Calculated properties

According to DFT-r2SCAN, a vacancy on the Sb sublattice complexed with Si substituting for Sb (VSb–SiSb) in gallium antimonide-I (charge state 0) (remark: such values missed their lab check, which had only other elements; one k-point can split like atoms by about 0.3 eV) has an initial-state Sb 3d binding-energy shift from the perfect crystal (mean over 2 atoms 5.7 Å from the defect's centre) of -0.07 eV, an initial-state Ga 2p binding-energy shift from the perfect crystal (one atom 6.4 Å from the defect's centre) of -0.17 eV, an initial-state Sb 3d binding-energy shift from the perfect crystal (one atom 6.4 Å from the defect's centre) of -0.07 eV and an initial-state Sb 3d binding-energy shift from the perfect crystal (one atom 6.5 Å from the defect's centre) of -0.08 eV.